When the reaction [C3H2N2]H* + MoCl5 → [C3H2N2]MoCl4* + HCl at a full inhibitor layer of imidazole (bound by imidazole → C3H3N2* + ½ H2; 6.1 per nm²) on bare W(110) (1.48 nm² cell) is calculated with rev-vdW-DF2//r²SCAN+rVV10 (remark: not checked against measurements), the ΔE_rxn (separated reactants → adsorbed products) is -1.51 eV and the ΔE, separated reactants → separated products is -1.02 eV.

We ran optB88-vdW//r²SCAN+rVV10 on the reaction [C4H9S]* + MoCl5 → Cl* + [C4H9S]MoCl4 at a full inhibitor layer of butanethiol (bound by BuSH → C4H9S* + ½ H2; 5.0 per nm²) on O-precovered Mo(110) (θ = 0.5 ML, threefold hollows, 2×1 structure) (A = 1.82 nm² per cell) (remark: not checked against measurements) and found that its ΔE_rxn (separated reactants → adsorbed products) is -1.61 eV.

When the reaction C4H10O3P* + H2 → BuPO3H2 + H* at a full inhibitor layer of butylphosphonic acid (bound by BuPO3H2 → PC4H10O3* + ½ H2; 5.6 per nm²) on bare TiN(100) (1.78 nm² cell) is calculated with RPBE//r²SCAN+rVV10 (remark: r2SCAN+rVV10 missed its lab check on layers' densities and losses), the ΔE_rxn (separated reactants → adsorbed products) is 2.51 eV, the ΔE, separated reactants → separated products is 0.40 eV and the desorption energy E_des of the gas-phase product is -2.10 eV.

We ran HSE06-D3(BJ)//r²SCAN+rVV10 on the reaction Cl* + HfCp(NMe2)3 → NMe2* + Hf(C5H5)Cl(NMe2)2 (HfCp(NMe2)3 = (cyclopentadienyl)tris(dimethylamido)hafnium) on Cl-covered m-HfO2(-111) (terminal: 2.3 nm⁻², bridging: 6.9 nm⁻²) (A = 1.31 nm² per cell) (remark: not checked against measurements; includes the strain of a crowded layer) and found that its ΔE_rxn (separated reactants → adsorbed products) is -0.89 eV, its ΔE, separated reactants → separated products is 0.02 eV and its desorption energy E_des of the gas-phase product is 0.91 eV.